Calculations on the reaction HfCp(NMe2)3 → C11H22HfN3* + H* (by C-H scission; HfCp(NMe2)3 = (cyclopentadienyl)tris(dimethylamido)hafnium) at a full inhibitor layer of butyl(dimethylamino)dimethylsilane (bound by SiMe2(nBu)(NMe2) → SiC8H20N* + ½ H2; 1.9 per nm²), less one molecule per cell, on Ru(0001) (clean surface) (surface cell area 1.57 nm²) with optB88-vdW//r2SCAN+rVV10 (remark: not checked against measurements; the inhibitors move aside, over an unknown barrier) yield a reaction energy (from the separated reactants to the adsorbed products) of -2.06 eV.
Calculations on the reaction C6H15Si* + H2O → C6H16OSi + H* at a full inhibitor layer of butyl(dimethylamino)dimethylsilane (bound by SiMe2(nBu)(NMe2) + H* → SiC6H15* + C2H7N; 2.1 per nm²) on amorphous SiO2 with 4.1 OH per nm² (1.45 nm² cell) with r2SCAN+rVV10 (remark: this method missed its lab check on layers' densities and losses; a higher saddle may lie on the way; one patch of a glass that a learned potential made; the slab has a lower form) yield an activation barrier (from the adsorbed state) of 1.45 eV and a transition-state energy (relative to the separated reactants) of 0.90 eV.